First-principles data

At the DFT-PBEsol level, a K_Ba center in BaTa4O6 in #123 (on 1 of 4 sublattice sites) shows an electronic DOS in a window of about ±0.4 eV centered on the Fermi energy of 0.206 states/eV per atom.

At the r2SCAN+D4 level, a Ba_Sr^{0} center in BaSr2Ag6 in #191 (relative to the pure elements, supercell of 27 atoms) (remark: doubtful: it includes the strain energy of another functional's geometry) shows a formation energy E_f of -0.10 eV.

According to DFT-PBEsol, the MoCu5 (110) surface in #123 (thickness t = 3.6 Å) has an E_surf of 1.99 J/m².

According to MACE-MPA-0 (machine-learned potential), a Ta_Pb center in B1 PbSe (on 1 of 16 sublattice sites) has a substitution energy E_sub of 1.33 eV.

According to GW (G0W0 from r2SCAN), a V_I^{0} center in Li3ClI2 in #44 (calculated in a cell of 30 atoms) has a calculated largest eigenvalue gap in the neighborhood of the Fermi level of 3.141 eV and a calculated ε(lowest unoccupied) − ε(highest occupied) of 2.352 eV.

At the DFT-HSE06 level, the ThIrSi3 (100) surface in #107 (thickness t = 8.5 Å) shows a calculated band gap of 0.00 eV. When bulk ThIrSi3 (tI10, I4mm) is measured, the band gap is 0 eV (a metal, no gap).

At the DFT-r2SCAN level, 1T-VSe2 shows an electronic DOS in a window of about ±0.4 eV centered on the Fermi energy of 0.580 states/eV per atom, an electron spin polarization in an energy window around EF of 78.16 % and a maximum local spin moment of 1.301 Bohr magnetons.

According to DFT-r2SCAN, a (100) thin film of YCu2Si2 (around 8 Å in thickness) has an electron work function of 4.20 eV.

According to DFT-HSE06, a K_Sr center in Sr2Ca3LaTe6 in #12 (on 1 of 6 sublattice sites) has a substitution energy E_sub of 0.64 eV.

At the MS2 level, ordered CdS0.4Se0.6 in #160 shows a calculated lowest direct band-gap energy E_dir of 0.932 eV.

At the r2SCAN+rVV10 level, Mn substituting for Si in CdI2-type SiS2 in P-3m1 (1 in 9) shows a net μ_spin per cell of 3 Bohr magnetons and a maximum local spin moment of 3.104 Bohr magnetons.

According to DFT-PBEsol, the Ba2AuCu (010) surface in #38 (thickness t = 6.8 Å) has an E_surf of 0.63 J/m².

According to MS0, the Fr2Pd3Te4 (110) surface in #69 (thickness t = 11.9 Å) (remark: doubtful: it includes the strain energy of another functional's geometry) has an E_surf of 0.56 J/m².

At the DFT-r2SCAN level, the marcasite FeS2 (100) surface (thickness t = 6.6 Å) (remark: doubtful) shows an electron work function of 4.81 eV.

At the WC level, the (10-10) surface of Ti3Rh4Au in R-3m (3.8 Å film) shows an electron work function of 4.00 eV.

At the SG4 level, a C_S center in Y6CuSe3S2 in #12 (on 1 of 8 sublattice sites) (remark: doubtful: it includes the strain energy of another functional's geometry) shows a substitution energy E_sub of 3.25 eV.

At the vdW-DF level, a V_Pt^{0} center (site 2 of 5) in Pt7Ag5 in #25 (calculated in a cell of 36 atoms) shows an electronic DOS in a window of about ±0.4 eV centered on the Fermi energy of 0.719 states/eV per atom.

At the DFT-PBEsol level, Co substituting for Al (site 2 of 2) in D022 VAl3 in I4/mmm (1 in 27) shows a lattice parameter along the a axis of 3.716 Å, a c-axis length of 8.268 Å, an average bond length at the dopant site (12 nearest neighbors) of 2.663 Å and a relative change in volume per atom of -0.941 %.

According to DFT-PBEsol, the BaPd2Ga (010) surface in #59 (thickness t = 13.9 Å) has an electronic DOS in a window of about ±0.2 eV centered on the Fermi energy of 0.470 states/eV per atom.

According to r2SCAN+rVV10, WCrB in Pnma has a mean atomic volume of 10.6 Å3/atom.

At the DFT-PBEsol level, a La_Sr center in SrYZn2Ga2 in #12 (on 1 of 4 sublattice sites) shows an electronic DOS in a window of about ±0.4 eV centered on the Fermi energy of 0.427 states/eV per atom.

According to DFT-PBEsol, a S_N center (next to 4 In) in In2AlNP2 in #1 (on 1 of 4 sublattice sites) has a calculated ε(lowest unoccupied) − ε(highest occupied) of 0.000 eV.

According to rVV10, the TaIrZn2 (110) surface in #216 (thickness t = 8.7 Å) has an electron work function of 4.80 eV.

At the DFT-r2SCAN level, a Cr_Hg center in Cu2HgSiS4 in #31 (on 1 of 4 sublattice sites) shows a net μ_spin per cell of 4 Bohr magnetons and a maximum local spin moment of 3.539 Bohr magnetons.